[DFT (r2SCAN)] ScMg3 (P4/mmm): λ at the reflectance dip = 540 nm, reflectance at the dip minimum = 54 %
[DFT (r2SCAN)] LaAg6Zn2 (P4/mmm): Zn 3d electron count per atom (filled states) = 10, centroid of the occupied Zn 3d PDOS (EF = 0) = -7.50 eV
[hybrid DFT (HSE06)] Cs6BrCl5 (C2/m): calculated minimum vertical gap between the valence and conduction bands = 5.93 eV, calculated band gap including spin-orbit coupling = 5.81 eV, calculated smallest direct gap including spin–orbit coupling (SOC) = 5.81 eV
[DFT (r2SCAN)] CaY3Fe (Pm-3m): electronic DOS at the Fermi energy = 0.79 per eV per atom
[r2SCAN+rVV10 shifted to the HSE06 gap] Cs3HIBr (P2_1/m): long-wavelength refractive index = 1.70, high-frequency dielectric constant = 2.90, refractive index at 589 nm = 1.74, Δn (long-wavelength limit) = 0.012, birefringence value (Δn) at λ = 589 nm = 0.013, V-number = 26
[DFT (r2SCAN)] Y2PtGa3 (Cm): imaginary part of the interband dielectric function at 0.5 eV = 48, imaginary part of the interband dielectric function at 0.75 eV = 40, imaginary part of the interband dielectric function at 1 eV = 34, imaginary part of the interband dielectric function at 1.25 eV = 26, imaginary part of the interband dielectric function at 1.5 eV = 23, imaginary part of the interband dielectric function at 2 eV = 20
[r2SCAN+rVV10] Hf3Te4 (P6_3/m): Hf 5d electron count per atom (filled states) = 3.2, centroid of the occupied Hf 5d PDOS (EF = 0) = -2.89 eV, Te 5s electron count per atom (filled states) = 1.7, centroid of the occupied Te 5s PDOS (EF = 0) = -12.23 eV, Te 5p electron count per atom (filled states) = 4.3, centroid of the occupied Te 5p PDOS (EF = 0) = -3.91 eV
[DFT (r2SCAN)] CaAg4Ge2 (Cmmm): EFG Vzz (Ca) = 0.62 ×10²¹ V/m², EFG asymmetry parameter η at the Ca site = 0.19, abs(CQ) for Ca = 0.613 MHz, highest-frequency Ca NQR line = 0.131 MHz, EFG Vzz (Ge) = 5.92 ×10²¹ V/m², EFG asymmetry parameter η at the Ge site = 0.01